Task: estimate the r2SCAN result for Na3CrH6 (R-3, #148).
Answer: effective valence band density of states (300 K) 6.2e+21 cm^-3, splitting between the top valence band and the next same-spin band 0.00 eV and depth of the opposite-spin valence-band top below the VBM 0.65 eV

Q: What does r2SCAN give for PbCeTeO6 (P-31c, #163)?
A: The cell volume per atom is 15.8 Å³/atom.

Q: What does r²SCAN+rVV10 give for SrIn2Bi2 (Cmcm, #63)?
A: The formation energy per atom is -0.39 eV per atom.

Q: What does r2SCAN give for La2RhIrGa4 (Amm2) (remark: elastically unstable)?
A: The second-order elastic constant C44 is -1.0 GPa, the second-order elastic constant C55 is 38.1 GPa and the second-order elastic constant C66 is 67.3 GPa.